Crystal & Space group & System & Method & Remark & Work function φ [eV] & observed \\
\hline
RuIr3 & R-3m & (11-20) surface, 6.7 Å film & DFT-LDA & - & 4.51 & - \\
Heusler InPt₂Sc & - & (110) facet, 4.6 Å thick & HSE06 hybrid DFT & doubtful & 3.91 & - \\
Co₃IrNb₂ & P6₃/mmc, hexagonal & (101̄0) facet, 4.1 Å thick & DFT (PBEsol) & - & 4.14 & - \\
CuNb₅ & P4/mmm, tetragonal & (110) facet, 9.3 Å thick & r2SCAN meta-GGA & - & 4.47 & - \\
Ru4FeGa5 & P4/mmm & (110) surface, 8.4 Å film & N12 & - & 4.39 & - \\
Nb₂TaSi₂ & P4/mbm, tetragonal & (101) facet, 12.3 Å thick & HSE06 hybrid DFT & - & 3.84 & - \\
hexagonal VB₂ & - & (101̄1) facet, 11.7 Å thick & DFT-LDA & - & 5.00 & VB2 (P6/mmm): work function 3.95 eV (Richardson work function, thermionic emission) \\
Ni₆RhZr₂ & C2/m, monoclinic & (001) facet, 18.0 Å thick & DFT (PBEsol) & - & 4.91 & - \\
In₃Cu & P2₁/m, monoclinic & (110) facet, 10.6 Å thick & HSE06 hybrid DFT & - & 3.93 & - \\
Al₃Cu₂Ta₃ & P3m1, trigonal & (112̄0) facet, 6.5 Å thick & r2SCAN meta-GGA & - & 4.39 & - \\
ScGeTe & P4/nmm & (100) surface, 9.6 Å film & HSE06 hybrid DFT & - & 4.59 & - \\
CuRu & P6̄m2, hexagonal & (112̄0) facet, 6.5 Å thick & r2SCAN meta-GGA & - & 4.58 & - \\
PtIr₂ & P3̄m1, trigonal & (0001) facet, 6.7 Å thick & r2SCAN meta-GGA & - & 5.52 & - \\
SnWS₄ & Cm, monoclinic & sheet, N = 4 layers & HSE06 hybrid DFT & doubtful: the result may have an error that comes from the set-up or the analysis & 6.11 & - \\
PtAs & P6₃/mmc, hexagonal & (101̄0) facet, 10.1 Å thick & r2SCAN meta-GGA & - & 4.94 & - \\
CaAu3Sn3 & P21/m & (010) surface, 7.0 Å film & vdW-DF2 & - & 4.35 & - \\